First-principles data

orthorhombic CrFeIrPt (Pmm2), 1:1 superlattice / WC (remark: not the ground state) / electronic DOS in a window of about ±0.4 eV centered on the Fermi energy 1.405 states/eV per atom / DOS spin polarization near EF 5.24 % / largest single-site spin moment (m_max) 2.817 Bohr magnetons
BaSrO4 (C2/m), 1 + 1 superlattice / HSE06 hybrid DFT (remark: doubtful: the cells may differ in a second way, such as a distortion that only some of them made, so their differences needn't come from the stated change) / calculated band gap 4.08 eV
tetragonal CGaScY2 (P4/mmm) / DFT (PBEsol) / enthalpy of formation -0.57 eV per atom
hexagonal CaGeHg (P63/mmc) / PET-MAD-S 1.6 (machine-learned potential) / isotropic shear modulus μ (Hill approximation) 29.33 GPa / aggregate Young's modulus Y (VRH) 73.82 GPa / C11 124.6 GPa / C12 55.17 GPa / C13 24.22 GPa / C33 54.71 GPa
Y2Ni2Au (Cmmm) / DFT (PBEsol) / electronic DOS in a window of about ±0.4 eV centered on the Fermi energy 0.728 states/eV per atom
ZnCoPd6 (P-3m1), 2 + 2 superlattice / DFT (PBEsol) / electronic DOS in a window of about ±0.4 eV centered on the Fermi energy 1.145 states/eV per atom / DOS spin polarization near EF -35.89 % / largest single-site spin moment (m_max) 2.067 Bohr magnetons
gallium selenide, two-dimensional (2D) nanosheet, bilayer, parallel stacking, Se above subsurface Se / DFT-LDA / ionization potential (IP) 5.57 eV
orthorhombic ordered Hf0.5Ti0.5Ir (Pmmm), 3:3 superlattice / SevenNet-l3i5 (machine-learned potential) / isotropic shear modulus μ (Hill approximation) 45.22 GPa / aggregate Young's modulus Y (VRH) 126.6 GPa / ν_VRH 0.400 / polycrystalline longitudinal sound velocity 4.197 km s⁻¹ / shear sound speed (polycrystalline) 1.714 km s⁻¹ / Debye temperature ΘD from the average sound velocity 227.0 K